First-principles data

SiSe2 (Ibam), at 6 GPa
functional: r2SCAN+D3(BJ)
strong-absorption onset (α = 10 μm⁻¹): 3.192 eV
589 nm reflectivity: 23.80 %
real part of the complex refractive index at 589 nm: 2.905
k (589 nm): 0.002
real part of the complex refractive index at 193 nm: 2.913
k (193 nm): 2.385

cadmium metastannate (R-3c), +1% (0001) biaxial strain
functional: DD-r2SCANH
strong-absorption onset (α = 10 μm⁻¹): 4.175 eV
589 nm reflectivity: 11.11 %
real part of the complex refractive index at 589 nm: 2.000
k (589 nm): 0.000
real part of the complex refractive index at 193 nm: 2.145
k (193 nm): 0.411